Simulation summary

Within DFT (PBE), a nanosheet of vanadium pentoxide (biaxial strain ε$_{∥}$ = +1.5%) is found to have an ionization energy of 8.69 eV.

orthorhombic Mg$_{5}$Cd$_{3}$S$_{8}$ (P222) was studied in PET-MAD-S 1.6 (machine-learned potential), where its lowest Γ-point phonon frequency excluding acoustic modes (imaginary reported as negative) equals 56.78 cm-1.

rhombohedral LaYFe$_{2}$O$_{6}$ (R32) was studied in MACE-MPA-0 (machine-learned potential) (remark: without LO-TO splitting), where its highest phonon wavenumber at q = 0 (without LO–TO splitting) equals 553 cm-1.

Within DFT (r2SCAN), cubic Sr$_{2}$TiGeO$_{6}$ (Fm$\bar{3}$m) (remark: doubtful) is found to have a hole effective mass (harmonic mean over directions) of 1.086 m0.